Computed values

AM05 run on Ag8Pb (I4/mmm, no. 139) (remark: doubtful: the k-mesh, or the interpolation on it, may be too coarse) finished: DOS within ~0.2 eV of EF = 0.233 states/eV per atom
r2SCAN+SOC run on AgPdTlZn (F-43m, no. 216) finished: DOS within ~0.2 eV of EF = 0.342 states/eV per atom, avg. Fermi velocity vF = 9.806 10⁵ m/s
DFT-HSE06 run on Co2ErZr (Fm-3m, no. 225), under biaxial strain of -1.5% in the (110) plane finished: DOS within ~0.2 eV of EF = 0.414 states/eV per atom, spin polarization near EF = 27.53 %, maximum spin magnetic moment on a single atom = 2.739 μB, elastic strain energy = 5.657 meV atom⁻¹, average in-plane stress (σxx + σyy)/2 (tensile > 0) = -3.306 GPa
DFT-PBEsol run on NbW7 (P4/mmm), +3.6% uniaxial strain along [110], other dimensions held finished: DOS within ~0.2 eV of EF = 0.389 states/eV per atom, elastic strain energy = 31.32 meV atom⁻¹, uniaxial stress σ (positive in tension) = 16.79 GPa
DFT (LDA) run on MnFeNi4Ga2 (P4/mmm) finished: DOS within ~0.2 eV of EF = 0.764 states/eV per atom, spin polarization near EF = -51.27 %, GH = 76.41 GPa, modulus of elasticity (Hill average) = 204.3 GPa, C11 = 272.9 GPa, C12 = 155.6 GPa
DFT-r2SCAN run on La2Pt3RhSn4 (P-4m2, no. 115), under 2 GPa finished: DOS within ~0.2 eV of EF = 0.566 states/eV per atom
r2SCAN+rVV10 run on CeNi (Cmcm), +1% uniaxial strain along [010] finished: DOS within ~0.2 eV of EF = 2.070 states/eV per atom, avg. Fermi velocity vF = 1.607 10⁵ m/s
DFT-PBEsol run on Ir3Ni2 (R-3m, no. 166) finished: DOS within ~0.2 eV of EF = 1.433 states/eV per atom, spin polarization near EF = -8.18 %, maximum spin magnetic moment on a single atom = 0.174 μB
DFT-r2SCAN run on NiZr4 (I4/mmm, no. 139) finished: DOS within ~0.2 eV of EF = 1.045 states/eV per atom
BEEF-vdW run on Mo3V2 (P4/mmm, no. 123) finished: DOS within ~0.2 eV of EF = 0.657 states/eV per atom
DFT-PBEsol run on AlMnPt2 (Cmmm, no. 65), under biaxial strain of +2% in the (010) plane (remark: not the ground state) finished: DOS within ~0.2 eV of EF = 0.479 states/eV per atom, avg. Fermi velocity vF = 4.492 10⁵ m/s, spin polarization near EF = -10.54 %, maximum spin magnetic moment on a single atom = 3.689 μB, orbital magnetic moment of the most magnetic element = 0.041 μB, elastic strain energy = 7.490 meV atom⁻¹
DFT-HSE06 run on AsAuSr (P-6m2, no. 187) finished: DOS within ~0.2 eV of EF = 0.027 states/eV per atom